{"formula": "threefold-coordinated Si atom with one dangling bond and three C neighbours, near the interface between SiO2 and 4H-SiC(11-20)", "case": "distance 0.8 Å from interface 2 into 4H-SiC", "xc": "r²SCAN", "remark": "one site in one model; the same calculation in HSE06 failed its lab check", "transition level above valence band of 4H-SiC (+1/0) [eV]": 1.24, "transition level above valence band of 4H-SiC (0/-1) [eV]": 2.57}